First-principles data

crystal, space group, case, theory, remark, result
otherwise H-covered Si(001)-(2×1) with SB steps (rebonded), -, "reaction Si3H8(g) → Si2H5* + SiH3* (dissociative adsorption) at the two atoms of the upper terrace's last dimer (bare Si and bare Si), surface supercell of 4.73 nm²", transition-state theory on rev-vdW-DF2//r2SCAN+rVV10, r2SCAN+rVV10 missed its lab check on barriers, common logarithm of the rate constant in s⁻¹ for the adsorbed reactant to cross the barrier at 800 °C 9.7; common logarithm of the rate constant in s⁻¹ for the adsorbed reactant to cross the barrier at 1000 °C 10.1
gas-phase ion-pair process e⁻ + Ge(OH)4 → Ge(OH)3⁺ + OH⁻ + e⁻, -, -, ωB97M-V//ωB97X-D3(BJ), not checked against measurements, thermochemical threshold at 0 K 10.40 eV
a-InGaZnO (In:Ga:Zn = 1:1:4), -, "O atom (neighbours Zn at 2.08 Å (which has 4 O), Zn at 2.12 Å (5 O), In at 2.15 Å (6 O), In at 2.18 Å (6 O)), sample 2, generated by quenching, no defect introduced, smeared by 1 eV, energy axis anchored to the peak position measured for ZnO", r2SCAN with a full core hole, such values missed their lab check; a learned potential made the glass, "onset energy of the oxygen K-edge NEXAFS spectrum at the 0.25 Mb level 531.47 eV; centre of gravity of the oxygen K-edge X-ray absorption spectrum over 528–548 eV 538.23 eV; photon energy of the 1st of 3 absorption maxima at the oxygen K edge 533.5 eV; O K-edge absorption peak energy (2nd of 3 peaks) 537.5 eV; E_peak (O K-edge absorption, peak 3 of 3) 540.0 eV"
gaseous GaCl2(NMe3), -, name: dichloro(trimethylamine)gallium, ωB97M-V without VV10//ωB97X-D3(BJ), -, molecular dipole moment 6.39 D
gaseous Cu2(C10H19N2)2 in the saturated vapor over solid Cu2(C10H19N2)2 (C10H19N2 has SMILES CC(C)(C)N=C1CCC(C)(C)[N-]1), -, "molecular crystal, space group P21/c, 2 formula units per primitive cell", rev-vdW-DF2, "this method missed its lab check on differences between like compounds; melting and decomposition are ignored; this method overstates metal-organics' vapor pressures, on average over tenfold; a very soft mode may overstate the entropy and pressure; this functional's sublimation energies depend on the pseudopotentials", mole fraction at the temperature giving a vapor pressure of 1 Torr 1
gas-phase formation of RuHF4 and SiHCl2F from RuF5 and SiH2Cl2 via ligand exchange, -, -, ωB97X-D3(BJ), -, newly formed Ru–H bond distance in product 1 1.55 Å; Mayer bond index for the Ru-H bond formed in the first product 0.93; first product's Hirshfeld charge on ruthenium 0.88 e; new Si–F bond length in the second product 1.59 Å; Mayer bond order of the second product's new silicon–fluorine bond 1.15; Hirshfeld charge of the silicon atom in the second product 0.43 e
substoichiometric polar Pca2_1 HfO2 with uncompensated oxygen vacancies occupying 1.56% of the O sublattice, -, unstrained Hf32O63 supercell, GGA-PBEsol, not checked against measurements, "K_VRH 217 GPa; Hill average of the shear modulus, μH 112 GPa"
SiHBr3 on tetragonal MoSi2(112) with Si termination, -, -, detailed balance with unit sticking on r2SCAN+rVV10//rev-vdW-DF2, the same calculation in rev-vdW-DF2 missed its lab check on binding energies, common logarithm of the desorption rate coefficient k_des in s⁻¹ at 200 °C 11.8; common logarithm of the desorption rate coefficient k_des in s⁻¹ at 300 °C 12.6; common logarithm of the desorption rate coefficient k_des in s⁻¹ at 400 °C 13.1
the reaction SiClN(CH3)2* → N(CH3)2* + SiCl* on Si-terminated C54-TiSi2(111), -, -, harmonic transition-state theory on rev-vdW-DF2, this method missed its lab check on barriers, log10 of the forward rate constant in s⁻¹ at 200 °C 6.9; log10 of the forward rate constant in s⁻¹ at 300 °C 7.9; log10 of the forward rate constant in s⁻¹ at 400 °C 8.6
"V_O defect in the interface region of a-SiO2 on a-InGaZnO4, interface model 2", -, "2.3 Å into the amorphous InGaZnO4 from interface 1, total charge +1, reaction: H in the O vacancy → the vacancy + H on a nearby anion", HISS, one path at one site in one model; may include a change elsewhere in the stack; the products have a lower arrangement; the end differs between HSE06 and r2SCAN; not checked against measurements, reverse activation energy 2.16 eV; total-energy change from initial to final state -0.44 eV
Ru(0001)-(2×2) with 0.25 ML of O in hcp sites, -, "C atom (in C9H15Pt; bonded to H, 2 C and Pt; one of 4 alike) of the adsorbed product of the step Pt(MeCp)Me3 → C9H15Pt* + H* (Pt(MeCp)Me3 dissociates at a C-H bond of the ring's methyl), adsorbate coverage of 0.99 per nm²", RPBE ΔSCF on r2SCAN+rVV10 geometries, "its lab check passed, but had no case like this; the product may have lower forms", BE(C 1s) relative to the Fermi edge with single-line experimental calibration 284.57 eV
am-SiO2 with a surface OH concentration of 4.1 per nm², -, "C atom (in C16H41HfN4; bonded to 2 H, N and C; C-N 1.45 Å, C-C 1.52 Å; one of 5 alike) of reacted Hf(NEt2)4 (turned into C16H41HfN4 (with H from the slab, on O)), adsorbate coverage of 0.34 per nm²", PBEsol ΔSCF on r2SCAN+rVV10 geometries, "not checked against measurements; one small patch, and a learned potential made the glass; the surface is metastable, as it has a lower form; other products may be lower", "core-level C 1s binding-energy shift (relative to C bonded to 2 H, N and C in gaseous Hf(NEt2)4) 0.03 eV"
Ti2AlC, P63/mmc, Mo on Ti's site, RPBE on r2SCAN geometries, not checked against measurements, dissolution energy of Mo with elemental bulk Mo and Ti as reference states 0.59 eV
clean W(110), -, "reaction Ru(EtCp)2 → C14H17Ru* + H* (by C-H scission; Ru(EtCp)2 = bis(ethylcyclopentadienyl)ruthenium) at a full inhibitor layer of (dimethylamino)trimethylsilane (bound by SiMe3(NMe2) → SiC5H14N* + ½ H2; 2.0 per nm²), less one molecule per cell,, 1.48 nm² supercell, gas pressure 10 Pa", transition-state theory on r2SCAN+rVV10, not checked against measurements; other bonds change too; with estimated vibrations, "common logarithm of the net per-site reaction rate in s⁻¹ at 150 °C, competition from other reactions ignored 4.2; common logarithm of the net per-site reaction rate in s⁻¹ at 250 °C, competition from other reactions ignored 4.1; common logarithm of the net per-site reaction rate in s⁻¹ at 350 °C, competition from other reactions ignored 4.1"
gas-phase dissociative electron attachment e⁻ + NEt3 → CH3CH2N(CH2CH2)CH2CH3 + H⁻, -, parent molecule: triethylamine, ωB97M-V//ωB97X-D3(BJ), not checked against measurements, thermochemical threshold at 0 K 3.51 eV
a-InGaZnO (In:Ga:Zn = 2:1:2), -, "O atom (bonded to 1 In, 1 Ga and 2 Zn; 2.79 Å from the defect) at an O vacancy holding one H (charge -1; as H on metal; the missing O was bonded to 1 In, 1 Ga and 1 Zn; nearest metals Ga at 1.9 Å, Zn at 1.9 Å, In at 2.2 Å, In at 3.5 Å and Ga at 3.5 Å)", r²SCAN, "not checked against measurements; a learned potential made the glass; it may ionize in a larger cell; metals trap two of the electrons, and in HSE06 such forms are almost never as stable as charge +1; without the cell's charged background, about 0.2 eV higher per unit of positive charge; with the core hole its sign may differ", initial-state chemical shift of the O 1s binding energy from its mean in the defect-free film 0.03 eV; initial-state chemical shift of the O 1s XPS binding energy from the same atom's defect-free value -0.03 eV
diamond-cubic Ge, Fd-3m, "Ag on Ge's site, at the measured lattice, charge -3", r²SCAN, -, Ge Bader charge averaged over 4 atoms located 2.4 Å from the center of the defect 0.07 e; Ge Bader charge averaged over 11 atoms located 4.0 Å from the center of the defect -0.01 e
isolated neutral Zr–Cs atom pair, -, "collision: head-on, energy: CM frame, electronic state: lowest found", scalar-relativistic MP2, not checked against measurements, classical turning point at 10 eV 1.892 Å; classical turning point at 30 eV 1.605 Å; classical turning point at 100 eV 1.277 Å; classical turning point at 300 eV 0.981 Å; classical turning point at 1000 eV 0.710 Å; classical turning point at 3000 eV 0.506 Å
"o-HfO2 (Pca2₁, polar)", -, "biaxially strained (+2%) (101) film, monodomain state, direction 1 the long axis and direction 3 the polar axis, with P measured from fluorite", GGA-PBEsol, not checked against measurements, "substrate-clamped piezoelectric constant d33,f in the out-of-plane direction -2.49 pm/V"
the gas-phase dissociative ionization e⁻ + YF → Y + F⁺ + 2 e⁻, -, -, B2GP-PLYP-D3(BJ)//ωB97X-D3(BJ), not checked against measurements; an atom's spin-orbit lowering may be too small, thermochemical threshold at 0 K 24.29 eV
the gas-phase dissociative electron attachment e⁻ + WFCl2 → WCl2 + F⁻, -, -, B2GP-PLYP-D3(BJ)//ωB97X-D3(BJ), not checked against measurements; a ground state's spin is unsure, thermochemical threshold at 0 K 2.40 eV
amorphous Al2O3 film surface with an areal OH density of 7.2/nm², -, "reaction O-H* + SnCl4 → O-SnCl3* + HCl, 1.11 nm² supercell, gas pressure 10 Pa", transition-state theory on rev-vdW-DF2//r2SCAN+rVV10, this method missed its lab check on sticking probabilities; one patch of a glass that a learned potential made; other bonds change too; the products lie above the transition state; the slab has a lower form, "Arrhenius activation energy at 250 °C, relative to the adsorbed state 0.47 eV; log10 of the surface reaction rate constant relative to the adsorbed state, k in s⁻¹, T = 250 °C 7.0; log10 of the reactive sticking probability at 250 °C -0.8"
wurtzite GaN with hafnium substituted on 12.5% of cation sites and a compensating cation-vacancy concentration of 4.17% of cation sites, -, "zero stress, single Ga40Hf6N48 SQS, homogeneous polarization switching via the nonpolar h-BN-like phase", HSE06 on r2SCAN+rVV10 geometries, not checked against measurements, ferroelectric switching barrier 309.9 meV per formula unit
silicon–hydrogen bond cleavage by the HF2⁻ ion in water for silicon modeled as a SiH(SiH3)2-H cluster, -, "explicit solvation by 2 further H2O, 1 mol dm⁻³ etchant, by an associative mechanism", B3LYP-D4/C-PCM, this method missed its lab check, free energy difference at 25 °C between the two points that fix the ωB97M-V barrier (upper minus lower) 94.2 kJ/mol